Calculated properties

We ran r2SCAN+rVV10 on an N atom (bonded to 2 C and Hf; one of 3 alike) of intact adsorbed Hf(NEtMe)4 on (101) facet of SiO2 in the α-cristobalite phase capped with 4.9 F per nm² (adsorbed at an areal density of 0.61/nm²) and found that its shortest bond length N-C is 1.45 Å, its longest bond length N-C is 1.46 Å, its bond length N-Hf is 2.03 Å and its height above the adsorbate-free surface's top heavy atom is 2.7 Å.

When an N atom (in C8H24N4Zr; bonded to 2 C and Zr; one of 2 alike) of reacted Zr(NMe2)4 (split into C4H12F2N2Zr (with F2 from the slab, with no bond to the surface) and 2 × C2H6N (on Si)) on (2×1)-reconstructed Si(100) surface with each dimer atom capped by one F (adsorbed at an areal density of 0.85/nm²) is calculated with r2SCAN+rVV10 (remark: other products may be lower), the shortest bond length N-C is 1.44 Å, the longest bond length N-C is 1.45 Å, the bond length N-Zr is 2.05 Å and the height above the adsorbate-free surface's top heavy atom is 2.9 Å.

When an N atom (in C2H6N; bonded to 2 C, and to Al of the surface) of the adsorbed product of the step Ti(NMe2)4 → Ti(NMe2)3* + NMe2* on bare AlN(10-10) surface (adsorbed at an areal density of 1.08/nm²) is calculated with r2SCAN+rVV10 (remark: the product may have lower forms), the shortest bond length N-C is 1.42 Å, the longest bond length N-C is 1.46 Å, the bond length N-Al (to the surface) is 1.89 Å and the height above the adsorbate-free surface's top heavy atom is 1.9 Å.

When an N atom (in C8H24N4Ta; bonded to 2 C and Ta; accepting an H bond from N; one of 4 alike) of the adsorbed product of the step N-H* + Ta(NMe2)5 → N-Ta(NMe2)4* + HNMe2 on TiN(111) with a complete NH monolayer at the would-be N positions (adsorbed at an areal density of 1.08/nm²) is calculated with r2SCAN+rVV10 (remark: an idealized termination; the product may have lower forms), the shortest bond length N-C is 1.45 Å, the longest bond length N-C is 1.46 Å, the bond length N-Ta is 2.14 Å, the hydrogen-bond length from H to its acceptor (accepted from N) is 1.88 Å and the height above the adsorbate-free surface's top heavy atom is 2.7 Å.

When an N atom (bonded to 2 C and Hf) of intact adsorbed HfCp(NMe2)3 on amorphous HfO2 with 6.7 F per nm² (coverage 0.84 per nm²) is calculated with r2SCAN+rVV10 (remark: one small patch, and a learned potential made the glass; the surface is metastable, as it has a lower form), the shortest bond length N-C is 1.44 Å, the longest bond length N-C is 1.45 Å, the bond length N-Hf is 2.08 Å and the height above the adsorbate-free surface's top heavy atom is 0.0 Å.

We ran r2SCAN+rVV10 on an N atom (bonded to 3 C, and to Zr of the surface) of intact adsorbed NEt3 on hydroxylated monoclinic ZrO2(-111), with 4.5 bridging OH per nm² (coverage 0.75 per nm²) and found that its shortest bond length N-C is 1.47 Å, its longest bond length N-C is 1.48 Å, its bond length N-Zr (to the surface) is 2.81 Å and its height above the adsorbate-free surface's top heavy atom is 1.3 Å.

We ran r2SCAN+rVV10 on an N atom (in C2H6N; bonded to 2 C, and to 2 Rh of the surface) of the adsorbed product of the step SiMe3(NMe2) → SiMe3* + NMe2* on bare (111)-oriented rhodium surface (adsorbed at an areal density of 1.01/nm²) (remark: the product may have lower forms) and found that its shortest bond length N-C is 1.46 Å, its longest bond length N-C is 1.47 Å, its shortest bond length N-Rh (to the surface) is 2.08 Å, its longest bond length N-Rh (to the surface) is 2.09 Å and its height above the adsorbate-free surface's top heavy atom is 1.8 Å.

We ran r2SCAN+rVV10 on an N atom (in C4H13N2Si; bonded to 2 C and Si) of the adsorbed product of the step O-H* + SiH(NMe2)3 → O-SiH(NMe2)2* + HNMe2 on chlorine-passivated α-Al2O3(0001), 5.1 terminal Cl + 5.1 bridging OH per nm² (adsorbed at an areal density of 0.73/nm²) (remark: the product may have lower forms) and found that its shortest bond length N-C is 1.45 Å, its longest bond length N-C is 1.46 Å, its bond length N-Si is 1.68 Å and its height above the adsorbate-free surface's top heavy atom is 0.8 Å.

We ran r2SCAN+rVV10 on an N atom (in C12H33N4Zr; bonded to 2 C and Zr, and to Ga of the surface) of reacted Zr(NEtMe)4 (turned into C12H33N4Zr (with H from the slab, on Ga and O)) on am-InGaZnO4 with a surface OH concentration of 6.9 per nm² (adsorbed at an areal density of 0.43/nm²) (remark: one small patch, and a learned potential made the glass; the surface is metastable, as it has a lower form; other products may be lower) and found that its shortest bond length N-C is 1.48 Å, its longest bond length N-C is 1.49 Å, its bond length N-Zr is 2.44 Å, its bond length N-Ga (to the surface) is 1.95 Å and its height above the adsorbate-free surface's top heavy atom is 0.8 Å.